DFT results

the MoTaSi(100) surface (No. 62) (t_film = 10.2 Å) was studied in r2SCAN, where its mean distance to the nearest neighbour equals 2.502 Å, its distance between the film's outermost nuclei equals 8.951 Å and its shortest distance between two atoms equals 2.367 Å.
A sheet of TiPtSe4 (C2/m) (2 layers) was studied in HSE06+D3, where its mean distance to the nearest neighbour equals 2.465 Å, its height between the outermost atoms equals 9.485 Å and its mean spacing of the layers equals 6.143 Å.
the Ba4AsSe2(110) surface (No. 63) (t_film = 8.7 Å) was studied in r2SCAN, where its mean distance to the nearest neighbour equals 3.156 Å, its distance between the film's outermost nuclei equals 8.942 Å and its shortest distance between two atoms equals 3.088 Å.
the Rh5Ru4(100) surface (No. 139) (t_film = 8.0 Å) was studied in r2SCAN, where its mean distance to the nearest neighbour equals 2.557 Å, its distance between the film's outermost nuclei equals 6.514 Å and its shortest distance between two atoms equals 2.470 Å.
Within PBEsol, the (111) surface plane of cesium hexabromouranate(IV) (Cs2UBr6) (No. 225) (t_film = 12.7 Å) is found to have a mean distance to the nearest neighbour of 2.979 Å, a distance between the film's outermost nuclei of 9.508 Å and a shortest distance between two atoms of 2.743 Å.
the PtZr3N(110) surface (No. 63) (t_film = 6.4 Å) was studied in r2SCAN, where its mean distance to the nearest neighbour equals 2.265 Å, its distance between the film's outermost nuclei equals 5.294 Å and its shortest distance between two atoms equals 2.057 Å.
the Bi2La3Te(11-20) surface (No. 164) (t_film = 6.9 Å) was studied in r2SCAN, where its mean distance to the nearest neighbour equals 3.224 Å, its distance between the film's outermost nuclei equals 4.897 Å and its shortest distance between two atoms equals 3.134 Å.
the PdHfSb(010) surface (No. 62) (t_film = 10.9 Å) was studied in r2SCAN, where its mean distance to the nearest neighbour equals 2.711 Å, its distance between the film's outermost nuclei equals 9.546 Å and its shortest distance between two atoms equals 2.607 Å.